crystal & system & method & remark & nearest-neighbour distance of the H atom (H–Ti) [angstrom] & Bader partial charge of H [e] \\
\hline
interstitial hydrogen in an amorphous Ta$_{2}$O$_{5}$ stack between TiN(001) electrodes, enriched by 5.2 O per nm² & located in the electrode at a distance of 3.3 Å from interface #1, areal concentration 8.6×10¹³ cm⁻² & DFT (r2SCAN) & one site in one model & 1.780 & -0.39 \\